Computed values

Zr2O (P-31m), (0001) surface
functional: r²SCAN+rVV10
work function Φ: 3.94 eV

ZrCr5P3 (P2_1/m, monoclinic), (100) face
functional: DFT-r2SCAN
work function Φ: 4.25 eV

ordered CoGa0.5Al0.5 (P4/mmm, tetragonal), (001) face
functional: DFT-r2SCAN
work function Φ: 4.52 eV

Mn3Fe (Immm, orthorhombic), (112) face
functional: DFT-r2SCAN
work function Φ: 4.62 eV

A15 Mo3Ge, (100) face
functional: DFT-r2SCAN
work function Φ: 4.34 eV

ScRh4Si2 (Pnma), (010) surface
functional: DFT-r2SCAN
work function Φ: 4.46 eV

Hf2CoAs (P2_1/m, monoclinic), (10-1) face
functional: DFT-r2SCAN
work function Φ: 3.26 eV

LuAg2 (I4/mmm, tetragonal), (001) face
functional: DFT-r2SCAN
work function Φ: 4.42 eV

SrCaSi3 (Cmcm), (010) surface
functional: DFT-r2SCAN
work function Φ: 2.01 eV

CoNi7Si8 (P-1, triclinic), (-111) face, spin-unpolarized
functional: DFT-PBEsol
work function Φ: 4.69 eV

Pd5HgSb (P4/mmm, tetragonal), (211) face
functional: DFT-r2SCAN
work function Φ: 4.60 eV

Ba3GaO (Pm-3m), (110) surface
functional: DFT-r2SCAN
work function Φ: 2.07 eV